With r2SCAN, we obtain for YPt2Si in Cmcm, No. 63 a G-modulus of 71.2 GPa and an E of 187 GPa.

Calculations on NiFeF5 in P-1, No. 2 with r2SCAN yield a heat of formation of -2.43 eV per atom.

Calculations on Sc4Be3Ge4 in C2/m, No. 12 with r2SCAN yield a magnetic moment of 0.00 μ_B/atom.

With PBE, we obtain for ordered Ti2Cd0.5Zn0.5 in P4/mmm, No. 123 an average volume per atom of 17.4 Å³ per atom.

Calculations on BaIrGe in P213, No. 198 with PBE yield a heat of formation of -0.56 eV per atom.

Calculations on NiPa2O6 in P42/mnm, No. 136 with r2SCAN+U yield a magnetic moment of 0.00 μ_B/atom.

With r2SCAN+rVV10, we obtain for zinc-blende BeSe in F-43m a wavenumber of the lowest optical phonon at the Γ point of 502 cm⁻¹ and a maximum zone-center phonon frequency with LO-TO splitting of 579 cm⁻¹.

With r2SCAN, we obtain for Lu2Co7Pd5 in I4/mmm, No. 139 a theoretical density of 11.00 g/cm3, a cohesive energy (E_coh) of 4.87 eV per atom and a DOS at E_F of 0.574 per eV per atom.

With r2SCAN+rVV10, we obtain for Ba2ThAs2 in R-3m, No. 166 a heat of formation of -1.29 eV per atom.

Calculations on CoTeO4 in Pnc2, No. 30 with r2SCAN+rVV10 yield a heat of formation of -1.17 eV per atom.

Calculations on rubidium tetrafluoroborate in I-42m, No. 121 with r2SCAN+rVV10 yield a theoretical density of 2.81 g/cm3, an energy above the lowest-energy combination of other phases of 37 meV/atom and a cohesive energy (E_coh) of 5.03 eV per atom.

With r2SCAN, we obtain for LiRhZn2 in Fm-3m, No. 225 a G-modulus of 39 GPa and an E of 105 GPa.

Calculations on Li5GdAg4 in C2/m, No. 12 with r2SCAN yield an average volume per atom of 18.0 Å³ per atom.

With r2SCAN, we obtain for Mn2Fe2PtZn in P4/nmm, No. 129 a magnetic moment of 0.00 μ_B/atom.

Calculations on CdAl2SeS3 in R-3m, No. 166 with PBE yield a theoretical density of 3.91 g/cm3, an energy above the lowest-energy combination of other phases of 36 meV/atom and a cohesive energy (E_coh) of 3.68 eV per atom.

Calculations on rhombohedral lanthanum ferrite (element: Fe) with PBEsol+U+V (U and V by linear response) yield a fundamental gap from Hubbard-corrected PBEsol (PBEsol+U+V) of 3.24 eV.

Calculations on CaBiF7 in Pmmn, No. 59 with r2SCAN yield a magnetic moment of 0.00 μ_B/atom.

With HSE06, we obtain for CuNi2O3 in C2/m a heat of formation of -1.20 eV per atom.

With r2SCAN, we obtain for ScNi2B2 in C2/c, No. 15 a magnetic moment of 0.00 μ_B/atom.

With r2SCAN, we obtain for Zn2P2S6 in C2/m a magnetic moment of 0.00 μ_B/atom.

With HSE06, we obtain for Cs2TlAgCl6 in Fm-3m, No. 225 a calculated smallest direct gap of 0.74 eV. Experiment gives it a band gap of 1.96 eV (double perovskite, direct, parity-forbidden transition).

With r2SCAN+rVV10, we obtain for manganese(III) fluoride in C2/c, No. 15 a current spin polarization along the optimal direction of 0.0 %, a maximum altermagnetic spin splitting of 0.00 eV, an average AM spin splitting of 0.000 eV and an altermagnetic (AM) stabilisation energy ΔE = min(E_non-AM) − min(E_AM) of -74.3 meV per magnetic atom.

With r2SCAN, we obtain for InAlP2 in Pmc21 an average volume per atom of 23.0 Å³ per atom.

With r2SCAN, we obtain for LiZr2Sb3 in P-4m2, No. 115 a theoretical density of 6.67 g/cm3, an energy above the lowest-energy combination of other phases of 113 meV/atom, a cohesive energy (E_coh) of 4.06 eV per atom and a DOS at E_F of 0.33 per eV per atom.

Calculations on TlSiTe2 in P21/c, No. 14 with HSE06 yield a calculated E_gap of 1.36 eV.

With HSE06, we obtain for Na2Be3H8 in C2, No. 5 a calculated E_gap of 5.61 eV.

Calculations on Cs2MgSn in Cmcm, No. 63 with r2SCAN yield a theoretical density of 3.53 g/cm3, an energy above the lowest-energy combination of other phases of -27 meV/atom and a cohesive energy (E_coh) of 1.83 eV per atom.

Calculations on Lu2Fe15Al2 in R-3m, No. 166 with PBE yield a theoretical density of 8.30 g/cm3, an energy above the lowest-energy combination of other phases of 29 meV/atom, a cohesive energy (E_coh) of 4.78 eV per atom and a DOS at E_F of 0.93 per eV per atom.

Calculations on AgAu in R-3m, No. 166 with r2SCAN yield a magnetic moment of 0.00 μ_B/atom.

With HSE06, we obtain for Rb3Au2Cl in Cmcm, No. 63 a calculated E_gap of 1.65 eV.

Calculations on CrNbVO6 in C2, No. 5 with r2SCAN+rVV10 yield a theoretical density of 5.29 g/cm3, an energy above the lowest-energy combination of other phases of 101 meV/atom and a cohesive energy (E_coh) of 6.25 eV per atom.

With HSE06, we obtain for Cs2AuSbBr6 in Fm-3m, No. 225 a calculated E_gap of 0.29 eV.